Calculated properties

Within G0W0@ωB97X-D3(BJ)//ωB97X-D3(BJ), gaseous ZnEt(NMe2) (name: (dimethylamido)(ethyl)zinc) (remark: not checked against measurements) is found to have an E_B of occupied level 2 (numbered from the HOMO, degenerate levels grouped) of 9.7 eV, an E_B of occupied level 3 (numbered from the HOMO, degenerate levels grouped) of 11.4 eV, an E_B of occupied level 4 (numbered from the HOMO, degenerate levels grouped) of 12.3 eV, an E_B of occupied level 5 (numbered from the HOMO, degenerate levels grouped) of 12.8 eV, an E_B of occupied level 6 (numbered from the HOMO, degenerate levels grouped) of 13.4 eV and an E_B of occupied level 7 (numbered from the HOMO, degenerate levels grouped) of 14.4 eV.
gaseous SnMeF (name: fluoro(methyl)tin) was studied in G0W0@ωB97X-D3(BJ)//ωB97X-D3(BJ) (remark: not checked against measurements), where its E_B of occupied level 2 (numbered from the HOMO, degenerate levels grouped) equals 12.5 eV, its E_B of occupied level 3 (numbered from the HOMO, degenerate levels grouped) equals 13.4 eV, its E_B of occupied level 4 (numbered from the HOMO, degenerate levels grouped) equals 14.2 eV, its E_B of occupied level 5 (numbered from the HOMO, degenerate levels grouped) equals 15.9 eV, its E_B of occupied level 6 (numbered from the HOMO, degenerate levels grouped) equals 22.2 eV and its E_B of occupied level 7 (numbered from the HOMO, degenerate levels grouped) equals 34.3 eV.
gaseous GaMe2Cl (name: chlorodimethylgallium) was studied in G0W0@ωB97X-D3(BJ)//ωB97X-D3(BJ) (remark: not checked against measurements), where its E_B of occupied level 2 (numbered from the HOMO, degenerate levels grouped) equals 11.3 eV, its E_B of occupied level 3 (numbered from the HOMO, degenerate levels grouped) equals 11.5 eV, its E_B of occupied level 4 (numbered from the HOMO, degenerate levels grouped) equals 11.6 eV, its E_B of occupied level 5 (numbered from the HOMO, degenerate levels grouped) equals 14.4 eV, its E_B of occupied level 6 (numbered from the HOMO, degenerate levels grouped) equals 14.6 eV and its E_B of occupied level 7 (numbered from the HOMO, degenerate levels grouped) equals 22.3 eV.
gaseous AlBr3(OMe2) (name: tribromo(dimethyl ether)aluminium) was studied in G0W0@ωB97X-D3(BJ)//ωB97X-D3(BJ) (remark: not checked against measurements), where its E_B of occupied level 2 (numbered from the HOMO, degenerate levels grouped) equals 10.5 eV, its E_B of occupied level 3 (numbered from the HOMO, degenerate levels grouped) equals 10.8 eV, its E_B of occupied level 4 (numbered from the HOMO, degenerate levels grouped) equals 11.0 eV, its E_B of occupied level 5 (numbered from the HOMO, degenerate levels grouped) equals 12.0 eV, its E_B of occupied level 6 (numbered from the HOMO, degenerate levels grouped) equals 12.1 eV and its E_B of occupied level 7 (numbered from the HOMO, degenerate levels grouped) equals 13.1 eV.
Within G0W0@ωB97X-D3(BJ)//ωB97X-D3(BJ), gaseous SnCl2(OH2) (name: aquadichlorotin) (remark: not checked against measurements) is found to have an E_B of occupied level 2 (numbered from the HOMO, degenerate levels grouped) of 11.0 eV, an E_B of occupied level 3 (numbered from the HOMO, degenerate levels grouped) of 11.4 eV, an E_B of occupied level 4 (numbered from the HOMO, degenerate levels grouped) of 11.6 eV, an E_B of occupied level 5 (numbered from the HOMO, degenerate levels grouped) of 11.9 eV, an E_B of occupied level 6 (numbered from the HOMO, degenerate levels grouped) of 12.5 eV and an E_B of occupied level 7 (numbered from the HOMO, degenerate levels grouped) of 14.0 eV.
gaseous GaI (name: gallium monoiodide) was studied in G0W0@ωB97X-D3(BJ)//ωB97X-D3(BJ) (remark: not checked against measurements), where its E_B of occupied level 2 (numbered from the HOMO, degenerate levels grouped) equals 9.7 eV, its E_B of occupied level 3 (numbered from the HOMO, degenerate levels grouped) equals 13.3 eV, its E_B of occupied level 4 (numbered from the HOMO, degenerate levels grouped) equals 20.5 eV and its E_B of occupied level 5 (numbered from the HOMO, degenerate levels grouped) equals 27.0 eV.
Within G0W0@ωB97X-D3(BJ)//ωB97X-D3(BJ), gaseous SbEt3 (name: triethylantimony) (remark: not checked against measurements) is found to have an E_B of occupied level 2 (numbered from the HOMO, degenerate levels grouped) of 9.8 eV, an E_B of occupied level 3 (numbered from the HOMO, degenerate levels grouped) of 12.3 eV, an E_B of occupied level 4 (numbered from the HOMO, degenerate levels grouped) of 12.7 eV, an E_B of occupied level 5 (numbered from the HOMO, degenerate levels grouped) of 12.9 eV, an E_B of occupied level 6 (numbered from the HOMO, degenerate levels grouped) of 13.2 eV and an E_B of occupied level 7 (numbered from the HOMO, degenerate levels grouped) of 13.8 eV.
gaseous PbF2 (name: lead difluoride) was studied in G0W0@ωB97X-D3(BJ)//ωB97X-D3(BJ) (remark: not checked against measurements), where its E_B of occupied level 2 (numbered from the HOMO, degenerate levels grouped) equals 13.0 eV, its E_B of occupied level 3 (numbered from the HOMO, degenerate levels grouped) equals 13.5 eV, its E_B of occupied level 4 (numbered from the HOMO, degenerate levels grouped) equals 13.9 eV, its E_B of occupied level 5 (numbered from the HOMO, degenerate levels grouped) equals 17.5 eV and its E_B of occupied level 6 (numbered from the HOMO, degenerate levels grouped) equals 34.1 eV.
Within G0W0@ωB97X-D3(BJ)//ωB97X-D3(BJ), gaseous SnH2Cl2 (name: dichlorodihydridotin) (remark: not checked against measurements) is found to have an E_B of occupied level 2 (numbered from the HOMO, degenerate levels grouped) of 11.9 eV, an E_B of occupied level 3 (numbered from the HOMO, degenerate levels grouped) of 12.0 eV, an E_B of occupied level 4 (numbered from the HOMO, degenerate levels grouped) of 13.4 eV, an E_B of occupied level 5 (numbered from the HOMO, degenerate levels grouped) of 13.4 eV, an E_B of occupied level 6 (numbered from the HOMO, degenerate levels grouped) of 13.7 eV and an E_B of occupied level 7 (numbered from the HOMO, degenerate levels grouped) of 17.7 eV.
Within G0W0@ωB97X-D3(BJ)//ωB97X-D3(BJ), gaseous GaH2(NH2) (name: amidodihydridogallium) (remark: not checked against measurements) is found to have an E_B of occupied level 2 (numbered from the HOMO, degenerate levels grouped) of 11.3 eV, an E_B of occupied level 3 (numbered from the HOMO, degenerate levels grouped) of 12.4 eV, an E_B of occupied level 4 (numbered from the HOMO, degenerate levels grouped) of 15.9 eV, an E_B of occupied level 5 (numbered from the HOMO, degenerate levels grouped) of 16.5 eV, an E_B of occupied level 6 (numbered from the HOMO, degenerate levels grouped) of 25.4 eV and an E_B of occupied level 7 (numbered from the HOMO, degenerate levels grouped) of 26.1 eV.
gaseous SnMe3(dmp) (name: (3-dimethylaminopropyl)trimethyltin) was studied in G0W0@ωB97X-D3(BJ)//ωB97X-D3(BJ) (remark: not checked against measurements), where its E_B of occupied level 2 (numbered from the HOMO, degenerate levels grouped) equals 9.4 eV, its E_B of occupied level 3 (numbered from the HOMO, degenerate levels grouped) equals 9.8 eV, its E_B of occupied level 4 (numbered from the HOMO, degenerate levels grouped) equals 12.0 eV, its E_B of occupied level 5 (numbered from the HOMO, degenerate levels grouped) equals 12.7 eV, its E_B of occupied level 6 (numbered from the HOMO, degenerate levels grouped) equals 13.1 eV and its E_B of occupied level 7 (numbered from the HOMO, degenerate levels grouped) equals 13.3 eV.
gaseous InHCl2 (name: dichlorohydridoindium) was studied in G0W0@ωB97X-D3(BJ)//ωB97X-D3(BJ) (remark: not checked against measurements), where its E_B of occupied level 2 (numbered from the HOMO, degenerate levels grouped) equals 11.7 eV, its E_B of occupied level 3 (numbered from the HOMO, degenerate levels grouped) equals 12.1 eV, its E_B of occupied level 4 (numbered from the HOMO, degenerate levels grouped) equals 12.7 eV, its E_B of occupied level 5 (numbered from the HOMO, degenerate levels grouped) equals 12.8 eV, its E_B of occupied level 6 (numbered from the HOMO, degenerate levels grouped) equals 15.4 eV and its E_B of occupied level 7 (numbered from the HOMO, degenerate levels grouped) equals 24.0 eV.
Within G0W0@ωB97X-D3(BJ)//ωB97X-D3(BJ), gaseous SnCl2(NMe2)2 (name: dichlorobis(dimethylamido)tin) (remark: not checked against measurements) is found to have an E_B of occupied level 2 (numbered from the HOMO, degenerate levels grouped) of 9.1 eV, an E_B of occupied level 3 (numbered from the HOMO, degenerate levels grouped) of 11.5 eV, an E_B of occupied level 4 (numbered from the HOMO, degenerate levels grouped) of 11.5 eV, an E_B of occupied level 5 (numbered from the HOMO, degenerate levels grouped) of 11.8 eV, an E_B of occupied level 6 (numbered from the HOMO, degenerate levels grouped) of 12.3 eV and an E_B of occupied level 7 (numbered from the HOMO, degenerate levels grouped) of 12.7 eV.